Computed values

InGa2N2Sb (space group P1) / optB86b-vdW / density of states N(E) averaged over approximately EF ± 0.4 eV: 0.191 states/eV per atom
trigonal LaYCN2O2 (space group P3m1) / mBEEF (remark: doubtful) / me*: 1.89 m0
rhombohedral NaRhSe2 (space group R-3m) / r2SCAN meta-GGA / calculated minimum direct energy gap: 1.056 eV
Zr2TaNbGe2 (space group Immm) / HISS / lowest Γ-point phonon frequency excluding acoustic modes (imaginary reported as negative): 126.7 cm⁻¹
Sc4PAsBi2 (space group P2/m), at 1.5 GPa / MACE-MPA-0 (machine-learned potential) (remark: without LO-TO splitting) / top zone-centre optical mode: 316 cm⁻¹
Cu2ThSb2 (space group P-3m1), on the lattice of Na2ThSb2 / HSE06 hybrid DFT / calculated E_gap: 0.7 eV
cubic NaMoTl2F6 (space group Fm-3m) / HSE06 hybrid DFT / calculated E_gap: 2.7 eV
HfInTe2 (space group R-3m), on the lattice of HfInSe2 / GGA-PBEsol / density of states N(E) averaged over approximately EF ± 0.2 eV: 0.443 states/eV per atom / ⟨vF⟩: 7.146 10⁵ m/s / direction-averaged Drude plasma frequency: 4.988 eV / intraband plasma energy for polarisation parallel to the basal plane: 5.133 eV / c-axis Drude plasma frequency: 4.684 eV / bulk resistivity × MFP, directional mean: 15.05 10⁻¹⁶ Ω m²
monoclinic TlSbF6 (space group C2/m), under biaxial strain of +0.5% in the (001) plane / HSE06 hybrid DFT / calculated minimum direct energy gap: 5.541 eV
Cs2CdS2 (space group Ibam), -0.8% biaxial strain in the (010) plane / r2SCAN meta-GGA / lowest Γ-point phonon frequency excluding acoustic modes (imaginary reported as negative): 41.64 cm⁻¹ / mean high-frequency relative permittivity: 3.779 / directionally averaged long-wavelength refractive index: 1.944
hexagonal Sc3O (space group P63/mcm) / SevenNet-0 (machine-learned potential) (remark: without LO-TO splitting) / top zone-centre optical mode: 480 cm⁻¹
tetragonal WRh2Cu (space group I4/mmm) / HSEsol / density of states N(E) averaged over approximately EF ± 0.2 eV: 0.350 states/eV per atom / ⟨vF⟩: 6.992 10⁵ m/s
tetragonal YCu3Ge (space group P4mm) / r²SCAN+SOC / V/N: 16 Å³/atom
monoclinic Ca6S5Se (space group C2/m) / r2SCAN meta-GGA / V/N: 24 Å³/atom
tetragonal Ru2Pt (space group I4/mmm) / MACE-MPA-0 (machine-learned potential) / heat of formation: 0.0 eV atom⁻¹
tetragonal LaIrSiC (space group P4/nmm) / GGA-PBEsol / intrinsic resistivity at 300 K: 28 uOhm cm
tetragonal YSc2InN4 (space group P4mm), under biaxial strain of +1.5% in the (001) plane / PBEsol on HSE06 bands with spin–orbit coupling (remark: doubtful) / isotropically averaged electron mobility μe at 300 K: 167.3 cm² V⁻¹ s⁻¹ / mean μe in the strained plane at 300 K: 250.7 cm² V⁻¹ s⁻¹ / cross-plane electron mobility (normal to the strained plane, 300 K): 0.524 cm² V⁻¹ s⁻¹
rhombohedral Cd2HgBe2S5 (space group R3m) / HSE06 hybrid DFT / calculated E_gap: 2.0 eV
orthorhombic Ca2ZnSSe2 (space group Cmc21) / HSE12 / calculated E_gap: 3.6 eV
tetragonal Ge2Sn (space group P4/nmm) / SCAN+rVV10 / heat of formation: 0.3 eV atom⁻¹
hexagonal NiCu2Sn2 (space group P-6m2) / HSE06 hybrid DFT / density of states N(E) averaged over approximately EF ± 0.2 eV: 0.194 states/eV per atom
trigonal GeSnS3Te (space group P3m1), (0001) plane strained biaxially by -1.5%, remaining dimensions unchanged / r²SCAN+D3(BJ) (remark: without LO-TO splitting) / top zone-centre optical mode: 363 cm⁻¹
monoclinic Pb2SSe (space group C2/m), (001) plane strained biaxially by -3%, remaining dimensions unchanged / r2SCAN meta-GGA (remark: without LO-TO splitting) / top zone-centre optical mode: 229 cm⁻¹
rhombohedral CdPb3Se3Te (space group R3m) / HSE06 hybrid DFT / lowest Γ-point phonon frequency excluding acoustic modes (imaginary reported as negative): 35.34 cm⁻¹